Crystal & Space group & Theory & Shear modulus [GPa] & Young's modulus [GPa] \\
\hline
CeV4O12 & I41/acd & DFT-r2SCAN & 26 & 67 \\
SnMo$_2$O$_6$ & P2$_1$/c & r²SCAN+U & 93 & 246 \\
LiZrTe$_2$ & P-3m1 & r²SCAN+D4 & 31 & 76 \\
HfSnO4 & Pmn21 & DFT-r2SCAN & 103 & 268 \\
CsZnInTe$_3$ & C2/c & r²SCAN+rVV10 & 9 & 24 \\
Y$_5$SnS$_4$ & I4/m & r²SCAN+rVV10 & 51 & 128 \\
TaBO4 & I41/a & DFT-r2SCAN & 159 & 410 \\
AlBS$_3$ & Cc & DFT-r2SCAN & 35 & 85 \\
Ni2Be3Ge & P-3m1 & DFT-r2SCAN & 56 & 152 \\
W$_2$Mn$_3$Si & P6$_3$/mmc & DFT-r2SCAN & 158 & 391 \\
W4Re2C5 & R3m & DFT-r2SCAN & 286 & 693 \\
ZnBe$_3$Se$_4$ & P-43m & r²SCAN+rVV10 & 47 & 118 \\
Ta$_2$B & I4/m & DFT-r2SCAN & 186 & 449 \\
BiFeO$_3$ & Cc & r²SCAN+U & 43 & 109 \\
CsBiO$_2$ & C2/c & r²SCAN+rVV10 & 14 & 35 \\
CdAl$_2$GeN$_4$ & Pmn2$_1$ & r²SCAN+rVV10 & 101 & 257 \\
Ag$_3$Ga$_2$Al$_4$ & P-3m1 & DFT-r2SCAN & 41 & 106 \\
W$_2$CuGaAl$_4$ & P-4m2 & DFT-r2SCAN & 114 & 279 \\
Si$_3$C & P-4m2 & DFT-r2SCAN & 96 & 231 \\
Au5InSi & P4/mmm & DFT-r2SCAN & 26 & 72 \\
AlSi3C3N & R3m & r²SCAN+rVV10 & 177 & 420 \\
TiPtSi & F-43m & r²SCAN+rVV10 & 78 & 206 \\
Ta2CdC & P63/mmc & DFT-r2SCAN & 97 & 246 \\
CuZnS$_2$ & P3m1 & DFT-r2SCAN & 28 & 76 \\